the reaction AlH3(N(CH3)3)* → AlH2(N(CH3)3)* + H* on Al/Rh-terminated RhAl(110) precovered with 15.8 Rh per nm² (slab cell with a surface area of 1.01 nm²) was studied in rev-vdW-DF2 (remark: this method missed its lab check on clean surfaces' barriers; the clean surface's value is doubtful), where its transition-state energy relative to that on the clean surface, both referenced to the gas phase equals -0.58 eV.

vacancy-compensated Ca-doped Pca2₁ HfO2, Ca on 6.25% of cation sites and vacancies on 3.12% of O sites ((111) layer under equibiaxial strain of 0%, one Hf30Ca2O62 special quasi-random cell, domain-wall-free switching through Pbcm with oxygen displaced across the cation layers) was studied in r²SCAN+rVV10, where its cell volume per cation at the saddle point equals 33.10 Å³ and its computed band gap E_g (at the transition state) equals 3.85 eV.

An O atom (bonded to 4 In; 3.40 Å from the defect) at an O vacancy (charge +2; the missing O was bonded to 4 In; nearest metals In at 2.2 Å, In at 2.6 Å, In at 2.7 Å, In at 2.8 Å and In at 3.6 Å) in amorphous In2O3 was studied in r2SCAN (remark: not checked against measurements; a learned potential made the glass; includes a lasting rearrangement of the glass; without the cell's charged background, about 0.2 eV higher per unit of positive charge; with the core hole its sign may differ), where its O 1s BE shift (initial state only) vs. mean O BE of the defect-free film equals -0.21 eV and its initial-state O 1s core-level binding energy shift relative to the same atom in the defect-free structure equals -0.20 eV.

SiH3SiH2* on NbSi2(10-12) (Si-terminated) with 16.9 Nb per nm² pre-adsorbed (slab cell with a surface area of 1.53 nm²) was studied in r²SCAN+rVV10//rev-vdW-DF2 (remark: the same calculation in rev-vdW-DF2 missed its lab check on clean surfaces; the surface itself rearranges; the layer rearranges into a lower form than its reference; an adsorbed state may be short-lived; the layer is metastable), where its E_form using SiH4 gas and H2 gas as references equals -2.96 eV.

Within harmonic transition-state theory on r²SCAN+rVV10//rev-vdW-DF2, the reaction Ir(EtCp)(chd)* + H* → Ir(chd)* + EtCpH* on Ir(211) precovered with 5.5 H per nm² (1.82 nm² cell, EtCpH: 1-ethylcyclopentadiene, chd: 1,3-cyclohexadiene) (remark: the same calculation in rev-vdW-DF2 missed its lab check on clean surfaces' barriers; an adsorbate's ring lies on the surface, and has nearly left its metal; may be too fast, as any rise to the separated fragments isn't counted) is found to have a lg(k_f/s⁻¹) at 200 °C, site-normalised, unit coverages of -6.5, a lg(k_f/s⁻¹) at 300 °C, site-normalised, unit coverages of -2.9 and a lg(k_f/s⁻¹) at 400 °C, site-normalised, unit coverages of -0.4.

a bilayer of SnSSe (Se-Sn-S from the bottom) on SnS2 sliding from AbC AbC to AbC BcA stacking (sites lettered from the bottom, anions in capitals, strained to a common lattice) was studied in optB86b-vdW (remark: not checked against measurements; sensitive to the choice of valence shells), where its interlayer binding energy in AbC AbC stacking equals 20.46 meV Å⁻², its interlayer slip barrier from AbC AbC stacking equals 27.26 meV per unit cell, its areal energy barrier to sliding, leaving the AbC AbC stacking configuration equals 2.288 meV Å⁻², its barrier to interlayer sliding from the AbC BcA stacking order equals 8.36 meV per unit cell and its peak shear stress τ_max, sliding from the AbC AbC stacking equals 454 MPa.

A Zn atom (neighbours O at 1.90, 1.93 and 1.97 Å; H at 1.82 Å; nearest metal Zn at 2.80 Å; 1.82 Å from the defect) at an O vacancy holding two H (charge 0; as two H on metals; the missing O was bonded to 1 In and 3 Zn; nearest metals Zn at 1.8 Å, In at 1.9 Å, Zn at 2.0 Å, Zn at 3.2 Å and Zn at 3.2 Å) in low-density a-InGaZnO4 (ρ = 4.75 g/cm³) was studied in LAK ΔSCF on r²SCAN geometries (remark: not checked against measurements; a learned potential made the glass; includes a lasting rearrangement of the glass), where its Zn 2p BE shift vs. mean Zn BE of the defect-free film equals 0.16 eV.

Cl substituting for Cu at the (211) twin boundary of θ-CuAl2 (solute coverage of 1.36 nm⁻²) was studied in PBEsol (remark: not checked against measurements; may include another fault beside the boundary), where its energy of segregation from the same kind of site in bulk CuAl2 to the most stable site (negative if bound) equals -0.74 eV.